DFT results

an O vacancy with added H and F near the interface of Al2O3 on GaN(0001) (0.8 Å inside the a-Al2O3 layer, measured from interface 1 with the Ga-face (0001) of GaN) was studied in r²SCAN (remark: one site in one model; this method missed its lab check), where its O-H bond length (charge state +2) equals 0.978 Å, its harmonic O-H stretch wavenumber (charge state +2) equals 3518 cm-1, its anharmonic O-H stretch wavenumber (charge state +2) equals 3295 cm-1, its harmonic O-D stretch wavenumber (charge state +2) equals 2561 cm-1 and its anharmonic O-D stretch wavenumber (charge state +2) equals 2443 cm-1.